Computed values

formula & space group & theory & result \\
\hline
Pt₃Co₄Fe & Immm, no. 71 & r2SCAN meta-GGA & states at Fermi level with spin-orbit coupling 0.67 per eV per atom; cohesive energy with spin-orbit coupling 4.97 eV/atom \\
Np₂RhKS₄ & Cmcm, no. 63 & r2SCAN meta-GGA & states at Fermi level with spin-orbit coupling 0.30 per eV per atom \\
Bi₂La₄Te & I-42d, no. 122 & r2SCAN+rVV10 & states at Fermi level with spin-orbit coupling 0.97 per eV per atom \\
InIr₅Sc₆ & Immm, no. 71 & r2SCAN meta-GGA & states at Fermi level with spin-orbit coupling 0.19 per eV per atom \\
Sn₂LiNaSe₄ & Fmm2, no. 42 & r2SCAN+rVV10 & states at Fermi level with spin-orbit coupling 0.16 per eV per atom \\
HfZr2IrAu2In3 & Amm2 & r2SCAN meta-GGA & states at Fermi level with spin-orbit coupling 0.47 per eV per atom \\
Hf₂Te₃S & C2/m, no. 12 & r2SCAN+rVV10 & states at Fermi level with spin-orbit coupling 0.11 per eV per atom \\
Ag6AuBi & P4/mmm & r2SCAN meta-GGA & states at Fermi level with spin-orbit coupling 0.30 per eV per atom \\